{"formula": "amorphous In-Ga mixed oxide with a molar In-to-Ga ratio of 2:1", "case": "O atom (bonded to 3 In and 1 Ga at 1.96 to 2.42 Å), defect-free quenched configuration #2", "xc": "r2SCAN with semicore states", "remark": "such values missed their lab check; a learned potential made the glass", "¹⁷O C_Q [MHz]": 3.60}
{"formula": "2H-AlN", "case": "C interstitial defect", "xc": "HSE", "remark": "a lower state may be missing; this method missed its lab check on levels", "E_ZPL (hole capture, initial charge 0) [eV]": 2.85, "reorganization energy for hole capture by the q = 0 defect [eV]": 1.24, "⟨ħω⟩ (h⁺ capture, initial q = 0) [meV]": 107, "S (Huang–Rhys, lower bound) for h⁺ capture at q = 0": 11.6, "classical barrier for nonradiative hole capture in charge state 0 [eV]": 0.53, "PL peak position for radiative hole capture by the 0 charge state [eV]": 1.61}
{"formula": "rutile TiO2 with 1 Ge for Ti in 8 formula units", "case": "(110) film clamped to the lattice of IrO2, space group Cm", "xc": "GGA-PBEsol", "remark": "not checked against measurements; for one orientation of the dopants", "minimum Γ-point optical phonon wavenumber (24-atom cell, without LO/TO splitting) [1/cm]": 46, "Gamma-point frequency of the top optical branch (24-atom cell, nonanalytic term omitted) [1/cm]": 823}
{"formula": "alpha-quartz SiO2", "sg": "P3221", "case": "F on the O site complexed with P on the Si site, charge +1, spin 1/2, about C1 symmetry, nucleus: O with 1 P at 1.55 Å and 1 Si at 1.68 Å, 1.55 Å from the atom with the most spin", "xc": "r2SCAN on HSE06 geometries", "remark": "this charge is never the stable one", "¹⁷O CQ [MHz]": -6.49, "integrated spin magnetization in the atom's Voronoi volume [electrons]": 0.103}
{"formula": "fluorinated α-Al2O3(0001), with 15.3 bridging F per nm²", "case": "recoil ejection of O from the surface, PKA: O with 4 O–Al bonds to the surface, depth from topmost atom: 2.07 Å, E_PKA = 23.24 eV, direction: outward normal, cell: 1.37 nm², temperature: 0 K, one trajectory", "xc": "r2SCAN molecular dynamics", "potential energy gained by the system at time 3.28 fs [eV]": 2.72, "potential energy gained by the system at time 6.98 fs [eV]": 9.02, "potential energy gained by the system at time 11.73 fs [eV]": 12.81, "potential energy gained by the system at time 19.69 fs [eV]": 12.94, "potential energy gained by the system at time 29.88 fs [eV]": 15.12, "potential energy gained by the system at time 43.42 fs [eV]": 18.52}
{"formula": "clean molybdenum (110) surface", "case": "reaction Mo-[C3H7Si]* + MoCl5 → Mo-MoCl4* + [C3H7Si]Cl at a full inhibitor layer of trichloro(propyl)silane (bound by Si(nPr)Cl3 → SiC3H7* + 3 Cl*; 2.0 per nm²), in-plane cell area 1.54 nm², pressure of the gas 10 Pa", "xc": "transition-state theory on r2SCAN+rVV10", "remark": "not checked against measurements; other bonds change too; with estimated vibrations", "Arrhenius activation energy for desorption of the gaseous product at 400 °C [eV]": 1.97, "log10 of the attempt frequency for desorption of the volatile product in s⁻¹ at 400 °C": 18.9, "log10(k_des/s⁻¹) of the gaseous product at 400 °C": 4.2}
{"formula": "gaseous GaH3(CO)", "case": "name: carbonyltrihydridogallium", "xc": "ωB97M-V//ωB97X-D3(BJ)", "cation relaxation energy (E_relaxed − E_neutral geometry) [eV]": -0.95}
{"formula": "dissociative electron capture by gaseous SnCl(NH2)2 to give Sn(NH2)2⁻ and atomic chlorine", "xc": "B2GP-PLYP-D3(BJ)//ωB97X-D3(BJ)", "remark": "not checked against measurements", "thermochemical threshold at 0 K [eV]": 1.94}
{"formula": "*PH3 → *PH2 + *H over Rh(211)", "xc": "rev-vdW-DF2", "remark": "the saddle is mainly another motion than the bond's breaking", "r(P···H) of the scissile bond in the transition structure [Å]": 1.47, "magnitude of the TS imaginary frequency with the slab atoms held fixed [1/cm]": 260, "transition-state net Bader charge of the adsorbate [e]": 0.18, "zero-point vibrational energy correction to the forward reaction barrier [eV]": -0.05}
{"formula": "amorphous In-Zn mixed oxide with a molar In-to-Zn ratio of 1:1", "case": "In atom (bonded to 5 O at 2.02 to 2.18 Å), defect-free quenched configuration #1", "xc": "LAK on r2SCAN geometries", "remark": "such values missed their lab check, which had only other elements; a learned potential made the glass", "C_Q(¹¹⁵In) [MHz]": 145}
{"formula": "amorphous phase of In-Ga-Zn-O with 10:1:1 cation stoichiometry", "case": "O atom (bonded to 2 In and 1 Ga; 3.49 Å from the defect) at interstitial H (charge +1; as a hydroxyl; nearest metals In at 2.7 Å, In at 2.7 Å, In at 2.8 Å, In at 2.8 Å and In at 2.9 Å)", "xc": "LAK on r2SCAN geometries", "remark": "such values missed their lab check; a learned potential made the glass", "¹⁷O C_Q [MHz]": 3.52}
{"formula": "slab model of the monoclinic Hf0.5Zr0.5O2 (010) surface (P21/c, free-standing, 6 cation layers)", "case": "layered Hf/Zr ordering, 1 adsorbed H2O per face, 27 Å² surface cell", "xc": "r2SCAN on r2SCAN+rVV10 geometries", "remark": "the same calculation in r2SCAN+rVV10 missed its lab check", "E_surf (mean of both faces, relative to the crystal and free H2O at 0 K) [J/m2]": 0.65, "reaction energy per H2O taken up by the bare film (negative if exothermic) [eV]": -1.352}
{"formula": "reaction acac* → CH3C(O)CHC(CH2)O* + H* on Si-terminated MnP-type RhSi(011) (axes b < a < c)", "case": "acac: acetylacetonate", "xc": "harmonic transition-state theory on optB88-vdW//rev-vdW-DF2", "remark": "the same calculation in rev-vdW-DF2 missed its lab check on barriers", "lg(k_fwd/s⁻¹) at 200 °C": 9.7, "lg(k_fwd/s⁻¹) at 300 °C": 10.4, "lg(k_fwd/s⁻¹) at 400 °C": 10.9, "log10 kb (s⁻¹ per site, unit coverages) at 300 °C": 6.2}
{"formula": "w-GaN:Sc with Sc at 25% of cation sites", "case": "(0001) layer biaxially strained by -1%, one quasi-random Ga36Sc12N48 structure, one polar domain", "xc": "r2SCAN+rVV10", "remark": "this method missed its lab check", "d33,f along the film normal [pm/V]": 4.25}
{"formula": "reaction Ru(CH3)Cp(CO)2(g) + 3 HCHO(g) → Ru(s) + 3 C2H2(g) + 5 CO(g) + 4 H2(g)", "xc": "ωB97M-V with measured sublimation enthalpies", "remark": "this method missed its lab check", "heat of reaction at 298 K (ΔH) [eV]": 6.80}
{"formula": "Si(001)-(2×1):H surface, apart from the reacting sites", "case": "reaction Cl* + H* → HCl(g) (recombinative desorption) with one atom from each of two neighbouring top atoms that aren't dimerised (SiH-Cl and GeH-H), surface supercell of 2.36 nm²", "xc": "r2SCAN+rVV10", "d(Cl–H) at the TS (bond formed) [Å]": 1.94, "R(Ge-H) in the transition-state geometry, bond broken [Å]": 1.80, "R(Si-Cl) in the transition-state geometry, bond broken [Å]": 3.12, "lower bound on the imaginary frequency of the transition state [1/cm]": 610}
{"formula": "an extra In atom in amorphous SiBCN with 8% H", "case": "charge +1, mean over cells' lowest sites", "xc": "r²SCAN", "remark": "the glass is a bond-switching model; the guest binds to a flaw of the glass in some cells", "Bader charge on the In atom [e]": 0.74, "total spin moment M_tot [μ_B]": 0}
{"formula": "splitting of WO(C2H4)Cl3* into co-products WOCl3* and C2H4* on the (110) face of tungsten", "xc": "r2SCAN+rVV10//rev-vdW-DF2", "remark": "this method puts whole depositions too far uphill; a bond is so stretched that an adsorbate may be little more than its pieces", "reaction energy with each species adsorbed separately [eV]": -0.93}
{"formula": "HfCl4 adsorbed on the clean Ir(111) surface", "case": "coverage 0.98 × 10¹⁴ cm⁻², molecular state", "xc": "rev-vdW-DF2", "shortest bond from adsorbate Hf to surface Ir [Å]": 2.56}
{"formula": "B-Ta2O5", "sg": "C2/c", "case": "Bi on the Ta site, under the most favourable growth conditions for the dopant, Δμ_Bi = -2.35 eV and Δμ_Ta = -8.07 eV relative to the elemental phases", "xc": "r2SCAN with HSE06 band edges + a polaron self-interaction correction", "remark": "not checked against measurements", "E_f(q = +1, EF = E_VBM) [eV]": 2.12}
{"formula": "a-Si3N4 with an areal density of 4.3 per nm² for NH2 and 4.3 per nm² for NH", "case": "reaction [C2H3O2]* + Mo(MeCp)(CO)2(NO) → [C2H3O2]Mo(MeCp)(CO)(NO)* + CO (Mo(MeCp)(CO)2(NO) = dicarbonyl(methylcyclopentadienyl)(nitrosyl)molybdenum) at a full inhibitor layer of acetic acid (bound by AcOH + NH2* → C2H3O2* + NH3; 4.3 per nm²), less one molecule per cell,, in-plane cell area 1.16 nm², pressure of the gas 10 Pa", "xc": "transition-state theory on HSE06-D3(BJ)//r2SCAN+rVV10", "remark": "not checked against measurements; its edge-sharing tetrahedra may be unusually reactive; one patch of a glass that a learned potential made; the slab has a lower form; with estimated vibrations", "lg(r_net / s⁻¹) per site, competing pathways excluded, T = 150 °C": -12.4, "lg(r_net / s⁻¹) per site, competing pathways excluded, T = 250 °C": -10.2, "lg(r_net / s⁻¹) per site, competing pathways excluded, T = 350 °C": -8.7}
{"formula": "aqueous conversion of [BaF(H2O)7]⁺ (distorted dodecahedral, singlet) to [BaF(H2O)6]⁺ (capped trigonal prismatic, singlet)", "case": "balancing H2O in the liquid state", "xc": "ωB97M-V/SMD//B3LYP-D4 with no outer waters", "remark": "not checked against measurements", "standard free energy change ΔG° at 25 °C [kJ mol⁻¹]": 13.3}
{"formula": "gaseous BMeI", "case": "name: iodo(methyl)boron", "xc": "binary-encounter-Bethe (BEB) theory on Hartree-Fock orbitals with an ωB97M-V threshold", "remark": "not checked against measurements", "peak electron-impact TICS [Å²]": 10.3, "electron energy E_max at peak ionization cross section [eV]": 60}
{"formula": "Si2H6 on Si-terminated h-MoSi2(10-11)", "xc": "rev-vdW-DF2", "adsorption-induced change in zero-point energy [eV]": 0.01, "total net Bader charge summed over the adsorbate atoms [e]": -0.02, "Δφ on adsorption at 1.07 nm² per adsorbate [eV]": -0.15, "upper end of the adsorbate's harmonic vibrational spectrum [1/cm]": 2158}